Computed values

HSE06 gives neutral antisite zirconium on the hafnium sublattice (next to 5 S and 1 Se) in a sheet of Hf₂ZrS₃Se₃ (27 atoms/cell) a CBM depth below vacuum of 4.88 eV. PBE0@PBE gives a 2D form of BiInSe₃ (P2₁/m) (2-layer-thick film) a CBM depth below vacuum of 4.68 eV. HSE06@PBE predicts that a sheet of WMoO6 (Pmc21) (2 layers) (remark: doubtful) has a CBM depth below vacuum of 7.55 eV. PBE+D3(BJ) gives a 2D form of δ-GaSe (P6₃mc) (4-layer-thick film) a CBM depth below vacuum of 4.11 eV. When GaSe (phase not stated) is measured, the electron affinity is 3.35 eV.